Relaxed structures from a DFT study of these cases:
- a Ga dangling bond (backed by two As and one O) with added Br near the interface of Al2O3 on cation-terminated In0.5Ga0.5As(001)
- a Ga dangling bond (backed by two As and one O) near the interface of Al2O3 on cation-terminated In0.5Ga0.5As(001)

They can include metastable forms and reference structures, such as a clean host or a free molecule. Learned potentials proposed many of the starting structures, and made any amorphous part.

A periodic cell (Al58As48BrGa28HIn28O98, charge -2), relaxed in r2SCAN:
262
Lattice="11.849 0 0 0 11.7451 0 0.4268 0.5867 31.418" pbc="T T T"
In 0.456 0.126 0.056
Ga 9.182 3.124 0.067
O 7.916 10.622 0.122
In 11.394 6.602 0.328
In 6.165 0.077 0.444
Ga 2.663 3.485 0.38
Ga 2.908 9.179 0.893
Ga 8.943 9.269 0.926
As 7.604 1.91 1.63
As 4.185 5.067 1.593
As 10.194 4.741 1.71
As 1.629 1.728 1.83
As 7.395 7.572 1.756
As 1.449 7.564 1.9
As 10.498 10.859 1.888
As 4.407 10.696 2.012
In 5.823 3.488 2.906
Ga 8.931 0.434 3.21
In 11.855 3.276 3.15
Ga 8.773 6.203 3.218
Ga 2.882 6.115 3.318
In 5.987 9.055 3.341
In 11.862 9.232 3.343
Ga 2.976 0.435 3.386
As 4.431 1.944 4.666
As 10.234 1.899 4.722
As 7.442 4.705 4.665
As 4.242 7.686 4.749
As 10.223 7.669 4.693
As 7.57 10.658 4.705
As 1.529 4.686 4.788
As 1.655 10.637 4.814
In 5.953 0.391 6.127
In 5.9 6.217 6.138
Ga 8.892 9.161 6.15
In 11.832 0.39 6.155
Ga 2.99 3.277 6.172
Ga 8.84 3.309 6.161
In 11.812 6.23 6.183
Ga 2.984 9.162 6.25
As 7.516 7.689 7.628
As 10.26 10.625 7.636
As 1.618 1.817 7.652
As 7.528 1.822 7.671
As 4.333 4.751 7.659
As 10.208 4.765 7.655
As 1.588 7.682 7.673
As 4.365 10.665 7.653
Ga 2.974 0.348 9.104
Ga 8.906 0.343 9.093
In 5.939 3.3 9.122
In 11.841 3.291 9.075
Ga 2.968 6.211 9.092
Ga 8.872 6.234 9.102
In 5.933 9.162 9.093
In 11.838 9.16 9.112
As 4.338 1.818 10.584
As 10.277 1.804 10.581
As 1.578 4.773 10.559
As 7.541 4.774 10.607
As 4.35 7.657 10.57
As 10.261 7.669 10.598
As 1.596 10.625 10.578
As 7.55 10.607 10.572
In 5.984 0.365 12.017
Ga 2.939 3.298 11.979
Ga 8.932 3.304 12.019
Ga 2.943 9.107 11.974
Ga 8.889 9.127 12.035
In 11.865 0.341 12.067
In 5.963 6.238 12.085
In 11.871 6.22 12.085
As 4.338 10.569 13.367
As 1.595 1.881 13.496
As 7.577 1.867 13.489
As 4.302 4.741 13.463
As 10.243 10.583 13.506
As 10.309 4.709 13.565
As 1.609 7.712 13.563
As 7.588 7.668 13.592
Ga 3.009 0.324 14.755
Ga 8.941 0.382 14.918
In 5.833 3.222 14.912
In 5.929 9.215 14.911
Ga 2.986 6.187 14.958
In 11.74 9.075 15.037
In 11.91 3.306 15.113
Ga 8.973 6.153 15.059
As 1.56 10.738 16.222
As 4.464 1.502 16.326
As 7.437 10.817 16.332
As 7.485 4.592 16.407
As 4.468 7.612 16.388
As 10.376 1.657 16.531
As 1.738 4.764 16.533
As 10.366 7.514 16.659
Ga 2.844 9.064 17.408
Ga 8.751 9.156 17.498
Ga 3.075 2.957 17.632
Ga 8.705 2.886 17.817
In 6.388 6.488 17.811
In 0.439 0.516 18.06
O 1.511 7.977 18.17
In 6.079 0.426 18.284
In 0.388 6.178 18.355
O 7.373 8.2 18.388
O 1.657 2.142 18.602
O 7.896 1.576 18.908
O 4.369 3.33 18.947
Br 9.642 4.742 19.108
O 2.809 10.018 19.096
O 8.776 10.18 19.143
O 3.486 6.045 19.519
O 4.346 0.694 19.587
Al 1.377 8.949 19.614
O 5.74 10.243 19.696
O 0.92 4.652 19.824
Al 4.656 4.828 19.795
O 6.149 5.816 19.796
Al 7.245 9.314 19.777
O 11.527 9.32 19.853
O 11.722 11.747 19.98
Al 1.234 2.965 20.101
Al 10.241 10.64 20.143
Al 4.058 10.775 20.143
O 11.865 6.959 20.51
Al 4.428 2.231 20.581
Al 8.085 1.464 20.742
O 11.53 2.503 20.794
O 6.335 2.173 20.882
Al 3.201 6.816 21.008
O 2.331 8.303 20.962
O 9.64 0.483 21.107
O 2.682 2.904 21.121
O 7.265 8.204 21.195
Al 0.577 5.522 21.294
O 4.836 4.005 21.377
Al 6.284 6.698 21.366
Al 11.057 8.339 21.362
O 9.642 9.552 21.441
O 8.628 3.057 21.531
Al 11.482 0.858 21.658
O 3.244 10.596 21.802
Al 10.369 3.296 21.926
Al 6.774 3.656 21.91
O 7.41 11.88 21.88
O 2.243 5.671 22.033
O 4.648 6.932 22.003
O 4.378 1.153 22.154
O 11.073 4.899 22.262
O 7.007 5.407 22.346
O 1.322 0.903 22.381
Al 3.157 4.063 22.458
O 9.957 7.378 22.474
Al 8.55 8.535 22.507
O 0.401 9.037 22.536
Al 2.218 9.229 22.485
Al 6.057 1.038 22.59
Al 9.042 11.443 22.793
Al 2.942 12.084 22.819
O 10.923 11.413 23.034
O 11.086 2.268 23.202
O 6.576 2.647 23.344
Al 10.365 6.024 23.504
O 1.674 3.731 23.605
O 2.949 8.083 23.648
O 4.245 4.727 23.706
O 8.596 9.931 23.685
Al 1.131 2.036 23.791
Al 3.865 6.533 23.818
O 7.659 7.645 23.822
Al 11.871 10.207 23.84
O 8.895 1.13 23.917
Al 7.371 5.94 24.028
O 1.859 10.317 24.078
O 9.036 5.122 24.189
O 2.879 1.288 24.341
O 6.241 12.145 24.34
O 11.841 6.342 24.448
Al 7.39 1.727 24.586
Al 1.26 5.079 24.749
O 5.327 6.764 24.768
Al 10.388 1.611 24.863
Al 8.22 8.889 25.109
Al 2.471 8.966 25.116
O 12.167 1.372 25.2
O 6.888 4.745 25.225
O 11.081 9.511 25.242
Al 5.12 4.66 25.264
O 2.71 5.907 25.267
O 6.399 9.489 25.38
O 9.544 7.502 25.529
O 10.333 3.296 25.723
Al 8.634 4.081 25.658
Al 11.481 7.739 25.723
Al 6.12 11.172 25.824
Al 3.767 1.452 25.88
Al 5.445 8.115 25.932
O 7.909 2.47 26.039
O 4.713 3.008 25.957
O 1.314 8.285 26.219
O 3.788 8.738 26.234
O 9.814 12.166 26.218
O 1.108 4.259 26.31
O 4.619 11.764 26.496
O 8.64 9.638 26.698
Al 10.336 10.448 26.72
Al 0.807 0.994 26.827
O 4.621 5.327 26.939
O 2.458 1.462 27.103
Al 11.48 3.62 27.08
Al 2.694 5.071 27.053
Al 9.452 6.615 27.056
O 11.216 6.552 27.073
O 6.649 7.425 27.072
O 12.158 11.121 27.062
O 8.854 4.979 27.18
O 6.997 11.997 27.158
Al 8.534 1.173 27.315
Al 2.658 8.063 27.626
Al 4.957 3.617 27.744
O 11.616 2.017 27.83
O 1.967 6.416 27.998
Al 7.658 8.777 28.056
O 3.194 3.767 28.208
Al 5.708 6.287 28.163
O 10.86 9.414 28.231
Al 5.469 12.031 28.346
O 4.977 2.031 28.449
O 8.977 2.55 28.435
O 6.418 4.533 28.429
O 4.221 7.524 28.409
O 6.067 9.666 28.434
Al 12.156 6.172 28.497
O 8.919 7.427 28.455
Al 8.187 4.117 28.633
Al 0.401 10.385 28.64
O 11.812 4.447 28.672
O 1.999 9.487 28.703
Al 3.143 1.915 28.752
O 9.292 11.95 28.765
O 3.763 11.847 29.117
Al 10.567 1.401 29.18
Al 10.011 8.44 29.493
Al 5.237 8.508 29.474
O 8.45 9.456 29.526
O 6.26 7.078 29.729
O 11.475 7.175 29.71
O 11.778 11.753 29.703
Al 3.064 10.44 29.779
Al 8.127 11.121 29.793
O 6.574 11.995 29.806
O 1.784 2.103 29.896
Al 0.697 3.5 30.026
O 8.74 4.664 30.188
O 10.976 2.603 30.565
O 4.199 9.341 30.615
H 4.113 3.378 30.82
O 1.467 4.674 31.06
O 10.422 8.793 31.223
O 2.161 10.794 31.241
In 7.083 5.948 31.404

A periodic cell (Al58As48BrGa28HIn28O98, charge -1, net moment 1 μB), relaxed in r2SCAN:
262
Lattice="11.849 0 0 0 11.7451 0 0.4268 0.5867 31.418" pbc="T T T"
In 6.619 5.524 0.011
In 0.459 0.128 0.053
Ga 9.15 3.128 0.085
O 7.904 10.618 0.122
Ga 2.671 3.406 0.323
In 11.415 6.606 0.307
In 6.157 0.078 0.446
Ga 2.912 9.187 0.88
Ga 8.968 9.284 0.892
As 4.28 4.918 1.559
As 7.625 1.872 1.65
As 10.225 4.734 1.693
As 1.649 1.706 1.831
As 7.469 7.549 1.766
As 1.499 7.529 1.869
As 10.525 10.837 1.89
As 4.417 10.681 2.01
In 5.86 3.384 3
In 11.878 3.26 3.142
Ga 8.974 0.414 3.223
Ga 8.827 6.154 3.235
Ga 2.995 6.114 3.259
In 5.99 9.03 3.321
In 0.044 9.185 3.331
Ga 2.988 0.403 3.391
As 4.441 1.882 4.699
As 10.27 1.885 4.723
As 1.609 4.678 4.717
As 7.477 4.68 4.679
As 10.259 7.634 4.689
As 4.288 7.656 4.746
As 7.602 10.617 4.673
As 1.669 10.604 4.806
In 5.993 0.335 6.136
Ga 8.925 9.132 6.144
In 11.859 0.363 6.16
Ga 3.011 3.262 6.17
Ga 8.875 3.285 6.174
In 5.937 6.19 6.156
In 11.876 6.191 6.155
Ga 3.003 9.135 6.243
As 1.64 1.8 7.643
As 10.257 4.744 7.638
As 7.547 7.673 7.624
As 4.387 10.627 7.649
As 10.281 10.601 7.628
As 7.556 1.793 7.663
As 4.356 4.727 7.655
As 1.616 7.656 7.664
Ga 2.999 0.328 9.098
Ga 8.929 0.318 9.097
In 5.96 3.27 9.119
In 11.865 3.265 9.084
Ga 2.992 6.189 9.096
Ga 8.914 6.216 9.091
In 5.956 9.133 9.103
In 11.861 9.134 9.106
As 4.358 1.795 10.579
As 10.297 1.78 10.578
As 1.599 4.754 10.556
As 7.568 4.757 10.582
As 4.37 7.633 10.571
As 10.285 7.65 10.594
As 1.616 10.608 10.564
As 7.568 10.587 10.57
In 6.001 0.345 12.021
Ga 2.958 3.278 11.978
Ga 8.948 3.288 12.014
Ga 2.96 9.091 11.972
Ga 8.909 9.108 12.036
In 11.886 0.319 12.068
In 5.989 6.211 12.08
In 11.892 6.201 12.088
As 4.351 10.554 13.366
As 1.611 1.865 13.493
As 7.59 1.855 13.483
As 4.319 4.724 13.456
As 10.258 10.567 13.502
As 10.322 4.694 13.559
As 1.624 7.701 13.559
As 7.602 7.651 13.586
Ga 3.022 0.309 14.757
Ga 8.952 0.368 14.915
In 5.843 3.205 14.911
In 5.94 9.196 14.911
Ga 3.001 6.174 14.954
In 11.753 9.061 15.039
In 11.918 3.29 15.112
Ga 8.985 6.137 15.057
As 1.569 10.728 16.221
As 4.468 1.495 16.329
As 7.44 10.81 16.325
As 7.493 4.581 16.401
As 4.476 7.598 16.39
As 10.38 1.644 16.53
As 1.742 4.758 16.526
As 10.37 7.505 16.656
Ga 2.851 9.054 17.41
Ga 8.752 9.151 17.496
Ga 3.074 2.953 17.633
Ga 8.709 2.877 17.815
In 6.401 6.476 17.811
In 0.445 0.507 18.06
O 1.508 7.975 18.166
In 6.077 0.419 18.286
In 0.392 6.175 18.35
O 7.374 8.196 18.384
O 1.652 2.141 18.601
O 7.885 1.576 18.907
O 4.363 3.333 18.948
Br 9.641 4.735 19.102
O 2.809 10.016 19.093
O 8.771 10.182 19.136
O 3.475 6.05 19.517
O 4.343 0.698 19.588
Al 1.37 8.951 19.609
O 5.74 10.252 19.685
O 0.912 4.654 19.82
Al 4.646 4.833 19.794
O 6.141 5.819 19.797
Al 7.242 9.314 19.77
O 11.52 9.323 19.847
O 11.714 11.751 19.978
Al 1.226 2.967 20.1
Al 10.232 10.643 20.14
Al 4.053 10.779 20.142
O 11.853 6.961 20.504
Al 4.421 2.236 20.582
Al 8.074 1.472 20.743
O 11.523 2.507 20.798
O 6.326 2.181 20.886
Al 3.19 6.822 21.004
O 2.319 8.309 20.96
O 9.63 0.489 21.105
O 2.673 2.91 21.121
O 7.253 8.211 21.193
Al 0.568 5.526 21.289
O 4.827 4.013 21.377
Al 6.274 6.705 21.365
Al 11.047 8.342 21.356
O 9.633 9.553 21.434
O 8.618 3.064 21.532
Al 11.473 0.86 21.652
O 3.233 10.606 21.8
Al 10.359 3.3 21.925
Al 6.763 3.667 21.91
O 7.401 11.894 21.89
O 2.232 5.679 22.031
O 4.636 6.94 22.002
O 4.368 1.163 22.159
O 11.062 4.904 22.258
O 7 5.417 22.349
O 1.308 0.912 22.384
Al 3.147 4.071 22.457
O 9.943 7.383 22.474
Al 8.539 8.545 22.504
O 0.388 9.044 22.533
Al 2.206 9.238 22.481
Al 6.046 1.053 22.597
Al 9.03 11.461 22.797
Al 2.93 12.094 22.819
O 10.911 11.426 23.033
O 11.072 2.287 23.212
O 6.566 2.664 23.349
Al 10.355 6.026 23.495
O 1.662 3.741 23.607
O 2.937 8.094 23.647
O 4.232 4.74 23.704
O 8.587 9.944 23.682
Al 1.113 2.047 23.79
Al 3.851 6.545 23.809
O 7.644 7.66 23.825
Al 11.858 10.217 23.832
O 8.884 1.145 23.929
Al 7.369 5.952 24.028
O 1.844 10.327 24.076
O 9.028 5.14 24.209
O 2.864 1.295 24.345
O 11.823 6.355 24.448
O 6.23 12.165 24.354
Al 7.379 1.748 24.593
Al 1.243 5.09 24.744
O 5.306 6.776 24.772
Al 10.373 1.635 24.871
Al 8.21 8.908 25.106
Al 2.456 8.976 25.113
O 12.15 1.404 25.21
O 6.874 4.769 25.237
O 11.067 9.529 25.241
Al 5.105 4.684 25.261
O 2.692 5.918 25.265
O 6.388 9.508 25.389
O 9.521 7.527 25.541
O 10.307 3.317 25.744
Al 8.612 4.103 25.682
Al 11.461 7.753 25.718
Al 6.113 11.193 25.836
Al 3.752 1.468 25.88
Al 5.432 8.13 25.924
O 4.691 3.03 25.961
O 7.888 2.49 26.053
O 1.297 8.299 26.22
O 3.773 8.751 26.236
O 9.8 12.196 26.237
O 1.087 4.279 26.314
O 4.613 11.788 26.513
O 8.629 9.663 26.698
Al 10.325 10.472 26.711
Al 0.791 1.018 26.832
O 4.595 5.348 26.938
Al 2.675 5.087 27.042
O 2.443 1.479 27.108
Al 11.463 3.639 27.084
Al 9.43 6.629 27.059
O 11.195 6.561 27.066
O 6.624 7.445 27.088
O 12.143 11.144 27.064
O 8.819 4.998 27.217
O 6.987 12.018 27.178
Al 8.516 1.211 27.331
Al 2.643 8.079 27.62
Al 4.926 3.64 27.741
O 11.598 2.039 27.846
O 1.956 6.432 27.996
Al 7.655 8.803 28.047
O 3.166 3.787 28.211
Al 5.671 6.306 28.159
O 10.851 9.43 28.224
Al 5.454 12.067 28.346
O 6.369 4.566 28.449
O 4.207 7.542 28.419
O 6.072 9.685 28.442
O 4.961 2.06 28.458
O 8.929 2.593 28.476
Al 12.146 6.187 28.478
O 8.903 7.439 28.464
Al 0.389 10.402 28.635
Al 8.126 4.152 28.671
O 11.789 4.469 28.68
O 1.987 9.505 28.702
Al 3.126 1.936 28.753
O 9.274 11.985 28.782
O 3.749 11.873 29.127
Al 10.559 1.414 29.195
Al 5.224 8.538 29.462
Al 10.011 8.455 29.481
O 8.45 9.472 29.528
O 6.23 7.093 29.75
O 11.464 7.178 29.7
O 11.764 11.766 29.711
Al 3.052 10.46 29.773
Al 8.109 11.136 29.788
O 6.556 12.012 29.815
O 1.762 2.115 29.902
Al 0.678 3.517 30.023
O 8.547 4.685 30.303
O 10.943 2.639 30.568
O 4.196 9.365 30.607
H 4.123 3.313 30.765
O 1.483 4.664 31.066
O 10.444 8.804 31.208
O 2.154 10.796 31.245

A periodic cell (Al58As48BrGa28HIn28O98, charge +2), relaxed in r2SCAN:
262
Lattice="11.849 0 0 0 11.7451 0 0.4268 0.5867 31.418" pbc="T T T"
In 0.477 0.112 0.028
In 6.561 5.603 0
Ga 9.126 3.118 0.091
O 7.882 10.585 0.122
Ga 2.664 3.297 0.218
In 11.466 6.59 0.258
In 6.148 0.06 0.435
Ga 8.993 9.271 0.82
Ga 2.935 9.174 0.853
As 4.398 4.739 1.504
As 7.669 1.801 1.656
As 10.28 4.71 1.658
As 7.559 7.456 1.731
As 1.698 1.653 1.819
As 1.575 7.463 1.824
As 10.56 10.781 1.871
As 4.447 10.637 2.01
In 0.068 3.213 3.104
In 5.939 3.266 3.055
Ga 9.037 0.36 3.221
Ga 3.131 6.078 3.181
Ga 8.907 6.073 3.236
In 6.027 8.954 3.259
In 0.1 9.112 3.29
Ga 3.023 0.347 3.394
As 1.702 4.636 4.622
As 7.645 10.538 4.617
As 4.47 1.815 4.709
As 10.32 1.849 4.706
As 7.534 4.629 4.678
As 4.351 7.603 4.721
As 10.307 7.588 4.663
As 1.696 10.541 4.782
In 6.048 0.251 6.12
In 11.9 0.314 6.148
In 0.109 6.131 6.104
Ga 8.972 9.082 6.137
Ga 3.05 3.226 6.164
Ga 8.931 3.238 6.184
In 5.992 6.139 6.159
Ga 3.041 9.08 6.23
As 7.59 1.74 7.633
As 1.672 1.763 7.616
As 4.385 4.698 7.636
As 10.318 4.717 7.603
As 1.65 7.607 7.635
As 7.586 7.636 7.606
As 4.419 10.58 7.625
As 10.31 10.569 7.607
Ga 3.033 0.292 9.099
Ga 8.962 0.278 9.108
In 5.994 3.223 9.106
In 11.906 3.228 9.084
Ga 3.024 6.151 9.109
Ga 8.965 6.182 9.091
In 5.992 9.09 9.107
In 11.892 9.092 9.094
As 1.618 4.727 10.548
As 7.592 4.726 10.547
As 1.632 10.579 10.539
As 4.379 1.772 10.561
As 10.319 1.762 10.559
As 4.389 7.612 10.558
As 10.313 7.629 10.581
As 7.588 10.559 10.558
In 6.022 0.319 12.032
Ga 2.982 3.252 11.996
Ga 8.969 3.266 12.022
Ga 2.976 9.067 11.985
In 11.909 0.295 12.072
In 6.019 6.182 12.079
In 11.914 6.175 12.104
Ga 8.931 9.084 12.052
As 4.335 4.715 13.446
As 4.358 10.543 13.355
As 7.599 1.841 13.469
As 1.618 1.851 13.486
As 10.271 10.559 13.492
As 10.328 4.68 13.552
As 7.612 7.634 13.574
As 1.636 7.685 13.553
Ga 3.033 0.294 14.778
Ga 8.96 0.358 14.933
In 5.861 3.197 14.926
In 5.946 9.183 14.922
Ga 3.016 6.16 14.976
In 11.922 3.273 15.131
Ga 8.991 6.123 15.078
In 11.765 9.053 15.054
As 1.571 10.722 16.22
As 4.474 1.495 16.326
As 7.422 10.819 16.316
As 7.497 4.58 16.405
As 4.483 7.591 16.393
As 10.381 1.633 16.532
As 1.741 4.748 16.525
As 10.365 7.512 16.65
Ga 2.853 9.044 17.424
Ga 8.743 9.161 17.511
Ga 3.074 2.943 17.659
Ga 8.712 2.87 17.834
In 6.41 6.471 17.837
In 0.455 0.492 18.082
O 1.495 7.977 18.157
In 6.078 0.42 18.34
In 0.403 6.171 18.383
O 7.368 8.204 18.386
O 1.64 2.143 18.601
O 7.879 1.574 18.913
O 4.366 3.336 18.945
Br 9.639 4.736 19.086
O 2.801 10.018 19.085
O 8.756 10.2 19.127
O 3.465 6.051 19.507
O 4.323 0.708 19.583
Al 1.352 8.954 19.608
O 5.74 10.279 19.673
O 0.902 4.651 19.826
Al 4.635 4.834 19.802
O 6.135 5.816 19.803
Al 7.236 9.322 19.783
O 11.501 9.325 19.831
O 11.702 11.754 19.983
Al 1.212 2.962 20.112
Al 10.217 10.65 20.146
Al 4.037 10.787 20.146
O 11.84 6.959 20.493
Al 4.412 2.237 20.6
Al 8.062 1.478 20.762
O 11.504 2.511 20.801
O 6.314 2.182 20.887
O 2.307 8.308 20.949
Al 3.177 6.821 20.999
O 9.615 0.493 21.109
O 2.665 2.909 21.12
O 7.233 8.218 21.195
Al 0.551 5.526 21.299
Al 11.027 8.341 21.349
O 4.814 4.013 21.381
Al 6.263 6.708 21.376
O 9.612 9.547 21.419
O 8.603 3.074 21.533
Al 11.456 0.868 21.665
O 3.214 10.607 21.79
Al 10.342 3.305 21.933
Al 6.751 3.672 21.918
O 7.388 11.902 21.907
O 2.218 5.68 22.028
O 4.62 6.937 21.997
O 4.355 1.154 22.165
O 11.041 4.91 22.261
O 1.292 0.919 22.389
O 6.986 5.422 22.361
Al 3.13 4.072 22.459
O 9.927 7.386 22.471
Al 8.526 8.55 22.506
O 0.374 9.049 22.518
Al 2.192 9.236 22.472
Al 6.03 1.054 22.619
Al 9.015 11.476 22.813
Al 2.91 12.087 22.827
O 10.894 11.432 23.035
O 11.053 2.292 23.219
O 6.549 2.671 23.358
Al 10.331 6.032 23.499
O 1.646 3.747 23.606
O 2.925 8.096 23.64
O 4.217 4.74 23.704
O 8.582 9.953 23.681
Al 1.099 2.055 23.795
Al 3.843 6.548 23.803
O 7.631 7.672 23.831
Al 11.846 10.22 23.82
O 8.867 1.157 23.949
Al 7.338 5.966 24.043
O 1.834 10.331 24.064
O 9.007 5.159 24.237
O 2.846 1.292 24.353
O 11.807 6.367 24.442
O 6.213 12.18 24.378
Al 7.362 1.765 24.611
Al 1.226 5.103 24.736
O 5.308 6.779 24.758
Al 10.354 1.655 24.883
Al 8.204 8.922 25.105
Al 2.447 8.98 25.103
O 12.132 1.438 25.226
O 11.059 9.542 25.236
Al 5.088 4.671 25.254
O 6.854 4.773 25.254
O 2.678 5.925 25.261
O 6.387 9.522 25.401
O 9.505 7.546 25.549
Al 8.584 4.12 25.706
Al 11.448 7.765 25.707
O 10.278 3.332 25.768
Al 3.735 1.465 25.881
Al 5.429 8.137 25.903
Al 6.107 11.204 25.854
O 4.67 3.029 25.972
O 7.864 2.503 26.082
O 1.287 8.309 26.218
O 3.768 8.752 26.228
O 1.071 4.293 26.314
O 9.787 12.224 26.265
O 4.606 11.799 26.542
O 8.626 9.678 26.704
Al 10.319 10.488 26.697
Al 0.775 1.036 26.837
O 4.575 5.352 26.928
Al 2.661 5.094 27.024
O 11.178 6.558 27.048
O 2.429 1.485 27.119
Al 11.451 3.65 27.081
Al 9.414 6.631 27.052
O 6.606 7.457 27.096
O 12.13 11.162 27.061
O 6.976 12.03 27.206
O 8.781 5.01 27.257
Al 8.493 1.244 27.355
Al 2.635 8.086 27.602
Al 4.899 3.653 27.741
O 11.589 2.059 27.872
O 1.957 6.44 27.989
Al 7.666 8.809 28.04
Al 5.635 6.317 28.139
O 3.14 3.799 28.22
O 10.852 9.433 28.213
Al 5.438 12.098 28.345
Al 12.145 6.191 28.44
O 4.199 7.555 28.421
O 4.948 2.083 28.478
O 8.878 2.632 28.55
O 6.319 4.594 28.484
O 8.898 7.434 28.471
O 6.104 9.699 28.465
Al 12.235 10.407 28.619
Al 3.113 1.945 28.75
Al 8.064 4.189 28.713
O 11.77 4.483 28.683
O 1.982 9.512 28.698
O 9.251 12.012 28.806
O 3.735 11.893 29.147
Al 10.543 1.421 29.205
Al 5.223 8.556 29.441
Al 10.025 8.451 29.457
O 8.47 9.467 29.54
O 11.464 7.163 29.678
O 11.757 11.769 29.714
O 6.21 7.098 29.759
Al 3.047 10.464 29.76
Al 8.081 11.126 29.769
O 6.537 12.019 29.826
O 1.76 2.132 29.929
Al 0.656 3.524 30.005
O 8.358 4.722 30.437
O 10.916 2.664 30.576
O 4.206 9.378 30.595
H 4.17 3.26 30.7
O 1.489 4.64 31.077
O 10.492 8.791 31.187
O 2.156 10.775 31.252
